Computed values

We ran r2SCAN on Cs2Na2ThO4 [C2/m, #12] and found that its electron mass 16° off the ab-plane normal is 0.45 m0, its electron effective mass along [010] is 0.54 m0 and its effective electron mass at 16° to the a direction is 0.63 m0.